Calculated properties

With HSE06, we obtain for Au on Si's site next to S on Si's site in diamond cubic Si [Fd-3m] (in its lowest form at each charge) (remark: the spin is unsure) a Fermi level above E$_{V}$ at which the stable charge state changes between +1 and 0, for a hydrostatic volume change of -1.5% of 0.522 eV, a Fermi level above E$_{V}$ at which the stable charge state changes between +1 and 0, for a hydrostatic volume change of +1.5% of 0.534 eV, a thermodynamic transition level +1/0 above the valence band edge for -2% biaxial strain on (001), in the most stable defect orientation of 0.340 eV, a thermodynamic transition level +1/0 above the valence band edge for +2% biaxial strain on (001), in the most stable defect orientation of 0.285 eV, a thermodynamic transition level (+1/0) relative to the valence band maximum, uniaxial stress along [110] giving -1% strain, energetically preferred orientation of 0.422 eV and a thermodynamic transition level (+1/0) relative to the valence band maximum, uniaxial stress along [110] giving +1% strain, energetically preferred orientation of 0.483 eV.